DFT results

At the r2SCAN+rVV10 with HSE06 band edges level, a fluorine dopant on a tellurium site in indium monotelluride (InTe) (space group R3̄m, rhombohedral) shows an emission linewidth at 300 K for electron capture by the +1 charge state of 0.27 eV.
At the r2SCAN+rVV10 with HSE06 band edges level, a gallium interstitial in gallium(III) telluride (Ga₂Te₃) (space group Cc, monoclinic) shows an emission linewidth at 300 K for electron capture by the +3 charge state of 0.23 eV.
At the r2SCAN with HSE06 band edges level, antisite selenium on the cadmium sublattice in CdBe₂Se₃ (space group Fdd2, orthorhombic) (remark: further charges may be stable) shows a FWHM at 300 K of the luminescence from hole capture by a centre of charge -2 of 0.37 eV.
At the r2SCAN with HSE06 band edges level, a bromine dopant on a sulfur site in BaPd₂S₄ (space group P2₁/m, monoclinic) (2e site (0.8, 0.25, 0.51)) shows an emission linewidth at 300 K for electron capture by the +1 charge state of 0.33 eV.